Computed values

1. Ru(0001), with a quarter layer of O in hcp hollows (2×2), surface Ru atom (bonded to H and 9 Ru; 1.2 Å below the adsorbate-free surface's top heavy atom; one of 2 alike) beside reacted SiH3(NMe2) (split into C2H7NSi (on Ru) and 2 × H (on Ru)), coverage 0.99 per nm²: PBEsol ΔSCF on r²SCAN+rVV10 geometries (remark: its lab check passed, but had no case like this; other products may be lower) Ru 3d5/2 XPS peak position on a Fermi-referenced binding-energy scale calibrated with one measured line 279.55 eV, binding energy offset of the ruthenium 3d5/2 photoemission peak from the substrate's own peak -0.44 eV
2. clean RuAl(110), surface Ru atom (bonded to 6 Al and 4 Ru, and to O of the adsorbate; 0.1 Å above the adsorbate-free surface's top heavy atom) beside intact adsorbed WOCl4, adsorption density 1.00 nm⁻²: RPBE ΔSCF on r²SCAN+rVV10 geometries (remark: its lab check passed, but had no case like this; its calibration, in a metal, may not carry over; at best metastable, as a reacted form is lower) Ru 3d5/2 XPS peak position on a Fermi-referenced binding-energy scale calibrated with one measured line 278.72 eV
3. p(2×1)-O/Mo(110) (0.5 ML, threefold hollow), Ru atom (bonded to 7 C) of intact adsorbed tricarbonyl(1,3-cyclohexadiene)ruthenium, adsorption density 0.89 nm⁻²: RPBE ΔSCF on r²SCAN+rVV10 geometries (remark: its lab check passed, but had no case like this; its calibration, in a metal, may not carry over; at best metastable, as a reacted form is lower; less sure for a transition metal in a compound) Ru 3d5/2 XPS peak position on a Fermi-referenced binding-energy scale calibrated with one measured line 280.66 eV